Calculated properties

ZnRuLa in P-6m2, No. 187 by PBEsol => volume per atom 20.9 Å³/atom
L12 Pt3Mn by AM05 => electronic DOS in a window of about ±0.2 eV centered on the Fermi energy 0.819 states/eV per atom, mean magnitude of the group velocity on the Fermi surface 4.038 10⁵ m/s, degree of spin polarisation around E_F 30.21 %, maximum site-projected spin moment 3.662 Bohr magnetons [measured: ordered moment 3.6 μB (Cu3Au type, for Mn, 77 K, atomically ordered)]
AlIn2 in C2/m, No. 12 by PBEsol => density 6.254 g cm⁻³, ⟨d_NN⟩ 3.044 angstrom, lattice parameter a 10.49 angstrom, lattice parameter b 4.231 angstrom, lattice parameter c 6.529 angstrom, lattice angle β of the conventional cell 109.9 °
Zn3Hg2Pt in P4/mmm, No. 123 by r2SCAN => electronic DOS in a window of about ±0.2 eV centered on the Fermi energy 0.295 states/eV per atom
Zr2MoPd in P4/mmm by LDA => electronic DOS in a window of about ±0.2 eV centered on the Fermi energy 0.630 states/eV per atom, mean magnitude of the group velocity on the Fermi surface 3.737 10⁵ m/s
Ag4OBrI in I4mm, No. 107, on the lattice of Na4OBrI by HSE06 => calculated band gap 0.86 eV
Lu2MgSiO6 in R-3, No. 148 by PBEsol => elastic stiffness c33 296.8 GPa, elastic stiffness c44 59.02 GPa, ν_VRH 0.291, v_L (polycrystal) 5.575 km s⁻¹, transverse sound velocity v_t of the polycrystalline aggregate 3.028 km s⁻¹, elastic Debye temperature θ_D 465.5 K
ZnHgCd4S6 in P3m1, No. 156 by PBEsol => harmonic mean of the directional hole effective masses 0.293 m₀, G_Hill 18.26 GPa, Young's modulus (Voigt–Reuss–Hill average) 49.93 GPa, elastic stiffness c11 85.55 GPa, elastic stiffness c12 51.22 GPa
Mg2Ba3As4 in C2/m, No. 12 by HSE06 => enthalpy of formation -1.16 eV/atom
ordered Sc0.5In0.25Al0.25N in P4mm, No. 99 by r2SCAN => m_e* 0.31 m₀
Zn4Fe2Mn in R-3m, No. 166 by GAM => volume per atom 14.3 Å³/atom
GaRu3 in Fm-3m, No. 225, on the lattice of Fe3Ga by r2SCAN+rVV10 => electronic DOS in a window of about ±0.2 eV centered on the Fermi energy 1.099 states/eV per atom, mean magnitude of the group velocity on the Fermi surface 2.208 10⁵ m/s
MgHgZnSe3 in Cm by PBEsol => volume per atom 25.6 Å³/atom
ordered Cs1.5Rb0.5LiP in Pm, No. 6 by r2SCAN => minimum first-shell distance around Cs 3.637 angstrom, maximum first-shell Cs–neighbour separation r_max 4.547 angstrom
RbLiWO4 in I-4, -3.6% uniaxial strain along [001] by LDA => calculated band gap 5.22 eV
SrSeO4 in I4_1/a, No. 88 by r2SCAN (remark: without LO-TO splitting) => ω_max(Γ) 872 cm^-1